Computed values

[HSE06] Ag₃Al₇ intermetallic [C2/m, No. 12], (110) surface plane, t_film = 8.7 Å: work function = 4.1 eV
[r2SCAN+rVV10] MnNi₂Zn intermetallic [Fm3̄m, No. 225], (110) surface plane, t_film = 8.0 Å: work function = 4.7 eV
[r2SCAN] copper zirconium telluride (Cu₂ZrTe₃) [C2/m, No. 12], (001) surface plane, t_film = 7.1 Å: work function = 4.2 eV
[r2SCAN] titanium tantalum niobium carbide (TiTa₂NbC₄) [P4/mmm, No. 123], (110) surface plane, t_film = 8.8 Å: work function = 3.5 eV
[r2SCAN] Sn3AsTe2 [C2/m], (001) surface, 13.1 Å film: work function = 4.7 eV
[r2SCAN] AlB2-type ZrB2 [P6/mmm], (10-11) surface, 8.6 Å film: work function = 4.2 eV [expt.: ZrB2 (P6/mmm): work function 3.69 eV (extrapolated to 0 K from linear high-temperature dependence)]
[PBEsol] ZrTi₂Ru₃ intermetallic [P4/mmm, No. 123], (110) surface plane, t_film = 4.4 Å: work function = 4.3 eV
[r2SCAN] Zr₂PdAl intermetallic, (110)-oriented slab, t ≈ 11 Å, outermost Al atoms replaced with In: work function = 4.0 eV
[vdW-DF-cx] Ta₂Nb intermetallic [I4/mmm, No. 139], (100) surface plane, t_film = 6.6 Å: work function = 3.5 eV
[AM05] FN₅Y₆ [C2/m, No. 12], (010) surface plane, t_film = 15.5 Å: work function = 2.1 eV
[PBEsol] strontium silver gallium sulfide (SrAg₂GaS₄), (100)-oriented slab, approximately 10 Å thick, indexed in the ordered unit cell, with Se on the outermost S sites: work function = 5.9 eV
[LDA] lanthanum nickel phosphide (La₂Ni₄P₃) [I4̄m2, No. 119], (100) surface plane, t_film = 7.9 Å: work function = 3.9 eV